rev-vdW-DF2 run on α-cristobalite SiO₂(101) slab bearing 4.9 single silanols (≡Si-OH) per square nanometer of surface, band of the Si-O stretch of OH bonded to Si (mixed with the bend of OH bonded to Si; motion of the slab's own bonds; one mode per cell) at the reacting site before the step Hf-O-H* + SiH3(NiPr2) → Hf-O-SiH3* + HNiPr2 (earlier: HfCl4 binds at O-H and loses Cl as HCl, then H2O replaces the grafted group's Cl with OH, releasing HCl (three times)), slab model with a cell area of 1.6 nm² (remark: not checked against measurements) finished: infrared intensity (per cell, field normal to the surface) = 55 km/mol